Compound & Symmetry & System & Functional & Volume [Å³/atom] \\
\hline
trigonal GeBi4Te7 & P-3m1 & biaxially strained by +3% in the (0001) plane & rev-vdW-DF2 & 34.2 \\
monoclinic Cd2Hg2STe3 & Pm & biaxially strained by +2.4% in the (100) plane & PBE+D3(BJ) & 32.7 \\